Calculated properties

Q: What does the relaxation of a second structure type (r²SCAN) give for chalcopyrite cadmium tin phosphide [I-42d]?
A: The DFT band gap change on transformation to the α-NaFeO2-type structure is -0.78 eV and the volumetric change ΔV/V on adopting the α-NaFeO2 structure type is -19.3 %.

Q: What does the relaxation of a second structure type (r²SCAN+rVV10) give for AgAlTe2 [I-42d]?
A: The DFT band gap change on transformation to the α-NaFeO2-type structure is -1.71 eV and the volumetric change ΔV/V on adopting the α-NaFeO2 structure type is -19.4 %.